Calculated properties

crystal; space group; case; functional; remark; result
CH₃NC adsorbed at the Si-terminated (011) face of MnP-structured RhSi, with axes b < a < c; -; -; rev-vdW-DF2; -; "net Bader charge on the adsorbate -0.70 e; work function change on adsorption (one adsorbate per 1.58 nm²) -0.32 eV; highest harmonic wavenumber of the adsorbate 3042 cm-1"
RuOF* → RuF* + O* on Ru(0001); -; -; r²SCAN+rVV10//rev-vdW-DF2; the same calculation in rev-vdW-DF2 missed its lab check; activation barrier from the adsorbed reactant 0.28 eV
surface reaction SiCl* + H* → HCl* + Si* on the Mo(321) surface; -; -; RPBE//rev-vdW-DF2; not checked against measurements; reaction energy (each species adsorbed separately) 1.53 eV
Mg-doped tetragonal (P42/nmc) Hf₀.₅Zr₀.₅O₂ with Mg on 6.25% of cation sites and compensating vacancies on 3.12% of O sites; -; zero external stress, random alloy modelled by one Hf₁₅Zr₁₅Mg₂O₆₂ SQS; DFT (r2SCAN); the same calculation in r2SCAN+rVV10 missed its lab check; energy relative to the polar Pca21 phase 7.4 meV per formula unit
amorphous Ta₂O₅ with 4.7 OH per 100 Å² of surface; -; "bis(ethylcyclopentadienyl)ruthenium adsorbed on a full inhibitor layer of (dimethylamino)trimethylsilane (bound by SiMe3(NMe2) + H* → SiC3H9* + C2H7N; 3.9 per nm²), less one molecule per cell,, at a gas pressure of 10 Pa, in a 1.27 nm² simulation cell"; transition-state theory on r²SCAN+rVV10; "not checked against measurements; crowded by its periodic images; one patch of a glass that a learned potential made; the slab has a lower form; with estimated vibrations"; log10 of the equilibrium fractional coverage by the intact molecule, ignoring reactions (250 °C) -8.2
free-standing (110) slab of monoclinic (P21/c) ZrO₂ with 8 cation layers; -; 2 H₂O(ads) per side per cell, cell area 39 Å²; r²SCAN on r²SCAN+rVV10 geometries; the same calculation in r2SCAN+rVV10 missed its lab check; "surface energy (mean of both faces, relative to the crystal and free H2O at 0 K) 0.17 J/m2; energy change from the bare film (per H2O taken up, negative if favorable) -1.587 eV"
amorphous mixed oxide of indium, gallium and zinc in the atomic proportions 3:1:2; -; "Ga atom (neighbours O at 1.85, 1.86 and 1.90 Å; nearest metal In at 3.03 Å; 1.81 Å from the defect) with the most spin in its sphere at an O vacancy (charge +1; the missing O was bonded to 2 In, 1 Ga and 1 Zn; nearest metals Ga at 1.8 Å, In at 2.2 Å, In at 2.6 Å, Zn at 2.7 Å and Ga at 3.7 Å)"; HSE06 on r²SCAN geometries; "a learned potential made the glass; it may ionize in a larger cell; this form is never the stable one in HSE06"; "net s spin on the atom (in its PAW sphere) 0.139 electrons; net p spin on the atom (in its PAW sphere) 0.113 electrons; net d spin on the atom (in its PAW sphere) 0.006 electrons"
ordered Hf₀.₅Zr₀.₅O₂; Pc; Si(Hf)-Va(O), polar orthorhombic polymorph, (001) planes occupied alternately by hafnium and zirconium, defect of net charge +2 at the oxygen position 2.04 to 2.14 Å from 2 Hf and 2.17 Å from 1 Zr; DFT (r2SCAN); "such values missed their lab check, which had only other elements; the frozen core may make Hf's shifts 10 to 20% too large"; initial-state Hf 4f binding-energy shift from the perfect crystal (one atom 3.0 Å from the defect's centre) 0.47 eV
gas-phase reaction Sn(NEt2)2 → SnH(NEt2) + EtN=CHMe; -; -; ωB97M(2)//PBE0-D3(BJ); not checked against measurements; activation enthalpy at 298 K (one step) 122.5 kJ/mol
F-covered amorphous Al₂O₃ (7.2 F atoms/nm²); -; reaction Al(OCH3)3* → Al vacancy + Al(OCH3)3(g) at a top Al atom (originally bonded to 2 O and 2 F), A = 1.11 nm² per surface cell; r²SCAN+rVV10; "not checked against measurements; a state may be metastable; one patch of a glass that a learned potential made; the surface is metastable, as it has a lower form"; desorption energy of the etch product 3.32 eV
aqueous protolysis reaction [Co(NH₃)₄(H₂O)₂]³⁺ ⇄ [Co(NH₃)₄(OH)(H₂O)]²⁺ + H⁺; -; -; PBE0-D3(BJ)/SMD//B3LYP-D4 with no outer waters and a literature proton hydration energy; "the same calculation in ωB97M-V/SMD missed its lab check; the method's mean absolute error on like measurements is 4.1 log units"; pKa at 25 °C 2.4
fluorinated (101̄0) facet of wurtzite-phase ZnO carrying 11.9 F per square nanometre; -; ligand transfer F* + Al(CH3)3 → CH3* + AlF(CH3)2, which hands CH3 to a top Zn atom (originally bonded to 4 F and 1 O), A = 1.34 nm² per surface cell; transition-state theory on r²SCAN+rVV10; "this method missed its lab check on barriers; a higher saddle may lie on the way; a lower path may exist; the products lie above the transition state; the saddle may be that of another motion; the surface is metastable, as it has a lower form"; log10 of the rate constant of crossing the barrier in s⁻¹ (from the adsorbed state, 150 °C) 12.0
pair of neutral Te and Bi atoms in vacuum; -; state: lowest found, energy reference: free atoms; scalar-relativistic MP2; "not checked against measurements; lacks spin-orbit coupling, which matters here"; "interaction energy (1.2 Å apart) 161.4 eV; interaction energy (1.3 Å apart) 106.6 eV; interaction energy (1.4 Å apart) 71.11 eV; interaction energy (1.5 Å apart) 47.55 eV; interaction energy (1.6 Å apart) 31.56 eV; interaction energy (1.8 Å apart) 12.85 eV"
one Cl2 molecule on free-standing monolayer h-BN with a ten-atom hole (two fused rings) whose 8 rim atoms each carry one H; -; the relaxed defect's two sides differ, and one is called the upper; transition-state theory on rev-vdW-DF2 on r²SCAN+rVV10 geometries; "not checked against measurements; the molecule can also react with the sheet; rough, by a factor of ten or more; no tunnelling"; "log10 of the rate of crossing the barrier through the sheet in s⁻¹ (per opening, from the gas at 1 bar, 25 °C) 3.3; log10 of the rate of crossing the barrier through the sheet in s⁻¹ (per opening, from the gas at 1 bar, 400 °C) 4.5"
2V_S (adjacent, same sublayer) in free-standing monolayer 1T-SnS₂; -; -; hybrid DFT (HSE06); -; "highest stable charge 2 e; lowest stable charge 0.00 e"
SiH₃CH₃* → SiH₂CH₃* + H* on the Si-terminated Mo₃Si(110) surface; -; -; rev-vdW-DF2; -; "Si-H distance in the transition state (breaking bond) 1.82 Å; magnitude of the transition state's imaginary frequency (rigid slab) 107 cm-1; net Bader charge on the adsorbate in the transition state -0.63 e; zero-point correction to the forward barrier -0.07 eV"
Ge(100)-(2×1), with one H on each dimer atom; -; reaction GeCl4 → GeCl3* + Cl*, 1.28 nm² cell; HSE06-D3(BJ)//r²SCAN+rVV10; not checked against measurements; reaction energy (from the separated reactants to the adsorbed products) -0.93 eV
Co-doped polar orthorhombic HfO₂ (Pca2₁) with Co on 3.12% of cation sites and charge-compensating vacancies on 1.56% of O sites; -; all stresses relaxed to zero, one SQS model Hf₃₁CoO₆₃, homogeneous (not domain-wall) switching with polar and spacer layers swapped; HSE06 on r²SCAN+rVV10 geometries; another path to the same state is lower; calculated band gap (at the transition state) 4.17 eV
reaction Al(dmap)(CH3)2* → Al(dmap)(CH3)* + CH3* on Cu(111); -; dmap: 1-dimethylamino-2-propoxide; harmonic transition-state theory on RPBE//rev-vdW-DF2; -; "log10 of the backward rate constant in s⁻¹ (300 °C, per site at unit coverages) 7.0; log10 of the reaction probability per collision from the gas (300 °C) -18.5"
surface-bound SiH₂Cl₂ on (210)-oriented TiSi (silicon termination, axial lengths b < c < a); -; -; optB88-vdW//rev-vdW-DF2; the same calculation in rev-vdW-DF2 missed its lab check on binding energies; "harmonic free energy of adsorption at 10 Pa (200 °C) -0.18 eV; harmonic free energy of adsorption at 10 Pa (300 °C) 0.08 eV; harmonic free energy of adsorption at 10 Pa (400 °C) 0.34 eV"
one Mo atom adsorbed on Si(110) with each topmost Si atom capped by a single H; -; any adsorbate–surface reaction included; DFT (PBEsol); "the same calculation in r2SCAN+rVV10 missed its lab check; it reacts with the surface, and a lower structure may well be missing"; binding energy against the free atom (positive if bound) 4.67 eV
gaseous FeF2(CO)3⁻; -; doublet, anion of: tricarbonyldifluoroiron; ωB97X-D3(BJ); a ground state's spin is unsure; "Hirshfeld charge on the Fe atom 0.01 e; Hirshfeld charge on each F atom -0.40 e; least positive Hirshfeld charge on one carbonyl ligand -0.09 e; most positive Hirshfeld charge on one carbonyl ligand -0.03 e; Hirshfeld spin population on the Fe atom 1.00; Hirshfeld spin population on each F atom 0.02"
process SiH₂F(SiH₃) + H₂O → HF + SiH₂(OH)(SiH₃) in the aqueous phase; -; non-ionized species at 1 mol·L⁻¹ in pure water, solvent not modeled explicitly; LC-ωPBE-D3(BJ)/SMD//B3LYP-D4; "checked against only a few measurements; the continuum hydrates HF too weakly"; Gibbs energy of reaction at 25 °C 30.9 kJ/mol
single Mo adatom on the Ta(110) surface whose outermost layer is one-quarter Ga; -; -; RPBE; "not checked against measurements; the added element's arrangement is assumed"; "hopping diffusion barrier in the easiest direction 1.304 eV; barrier for exchange with a surface atom 0.996 eV"